Computed values

The band of the bend of SiH bonded to Ge and two Si (mixed with the bend of SiH bonded to three Si; 2 modes per cell) at the reacting site after the step Cl* + H* → HCl(g) (at two bonded surface atoms (Si-Cl and Ge-H)) on otherwise H-covered Si(110) (1.3 nm² cell) was studied in PBEsol (remark: not checked against measurements; the product may have lower forms; rough, from few k-points), where its infrared intensity (per cell, summed over both in-plane directions) equals 440 km/mol.